DFT-PBEsol predicts that Pt(111) with a 0.25 ML iodine adlayer (remark: the added element's arrangement is assumed) has an electron work function of 4.40 eV.

r²SCAN+rVV10 on rescaled PBEsol geometries predicts that the (30-31) surface plane of hexagonal Co (cobalt) (P63/mmc, #194) (unreconstructed, terrace ending in a close pair of planes, vicinal to (10-10), lowest-energy edge termination in PBEsol, whose least coordinated atom is Co with 8 neighbours) (remark: not checked against measurements) has an electron work function of 4.83 eV. In the lab, Co (phase not stated) shows a work function of 5 eV (typical literature value).

DFT-r2SCAN gives brittle cleavage along a (111) sheet of Fe solutes occupying Rh lattice sites in cubic Rh (metallic rhodium) (Fm-3m, #225) (4.0 Fe per nm² or 1 per 4 primitive cells of the plane, neutral cell, cut between atomic planes 2.19 Å apart, with Fe on the relaxed surface after cleaving) (remark: r2SCAN probably overstates the clean faces' magnetism) an electron work function (of the face with Fe) of 4.98 eV.

DFT-r2SCAN predicts that the (111) surface plane of cubic TaN (tantalum mononitride) (Fm-3m, #225) (17.8 Å slab, cut between atomic planes 1.27 Å apart, with Ta outermost on one side and N on the other, reconstructed in a cell of 3.11 × 5.38 Å) (remark: in r2SCAN the structure is unstable, or nearly so, even before it's strained; may depend on the slab's thickness; the slab may have begun to change phase, so it may depend on the thickness; the clean faces are a reconstruction, which may need heat to form; the slab has begun to turn into another phase) has an electron work function (on the side cut with Ta outermost) of 4.89 eV and an electron work function (on the side cut with N outermost) of 4.66 eV.

DFT-r2SCAN gives the (101) surface of PdSi (Pnma) (MnP-type structure, axes b < a < c, 16.5 Å slab, relaxed in the 1×1 cell, cut between atomic planes 0.85 Å apart, with Si outermost on both sides) an electron work function of 5.01 eV.

DFT-r2SCAN gives the (100) surface plane of orthorhombic HfSi2 (hafnium disilicide) (Cmcm, #63) (C49 structure, axes c < a < b, 16.5 Å slab, relaxed in the 1×1 cell, a cut that shares one atomic plane's atoms between the two sides, with 1 Hf and 1 Si per cell outermost on one side and 1 Hf and 3 Si per cell on the other) (remark: r2SCAN probably overstates the clean faces' magnetism) an electron work function (on the side cut with 1 Hf and 1 Si per cell outermost) of 4.60 eV and an electron work function (on the side cut with 1 Hf and 3 Si per cell outermost) of 4.21 eV.

DFT-r2SCAN predicts that cleavage through a sheet of Ge on Ir sites in the (111) plane of Ir (Fm-3m) (3.91 Ge per nm² or 1 per 4 primitive cells of the plane, neutral cell, cut between atomic planes 2.22 Å apart, with Ge on the relaxed surface after cleaving) has an electron work function (of the face with Ge) of 5.13 eV.

RPBE on rescaled PBEsol geometries gives the (5 -1 1) surface of Ni (Fm-3m) (unreconstructed, vicinal to (100)) (remark: not checked against measurements) an electron work function of 4.54 eV.

DFT-r2SCAN gives brittle cleavage along a (0001) sheet of Nb solutes occupying Ru lattice sites in hexagonal Ru (ruthenium metal) (P63/mmc, #194) (3.95 Nb per nm² or 1 per 4 primitive cells of the plane, neutral cell, cut between atomic planes 2.13 Å apart, with Nb on the relaxed surface after cleaving) an electron work function (of the face with Nb) of 4.89 eV.

RPBE on rescaled PBEsol geometries predicts that the (433) surface plane of cubic W (tungsten) (Im-3m, #229) (unreconstructed, vicinal to (211)) (remark: not checked against measurements) has an electron work function of 3.97 eV. As measured, it has a work function of 4.2 eV ((433) face).

DFT-r2SCAN predicts that (100) cleavage through a layer of interstitial He in cubic Mo (molybdenum) (Im-3m, #229) (2.52 He per nm² or 1 per 4 primitive cells of the plane, neutral cell, cut between atomic planes 1.58 Å apart, with He on the relaxed surface after cleaving) (remark: r2SCAN probably overstates the clean faces' magnetism) has an electron work function (of the face with He) of 3.97 eV.

DFT-r2SCAN predicts that brittle cleavage along a (111) sheet of Sn solutes occupying Cu lattice sites in cubic Cu (copper) (Fm-3m, #225) (18.09 Sn per nm² or 1 per primitive cell of the plane, neutral cell, cut between atomic planes 2.06 Å apart, with Sn on the relaxed surface after cleaving) has an electron work function (of the face with Sn) of 3.36 eV.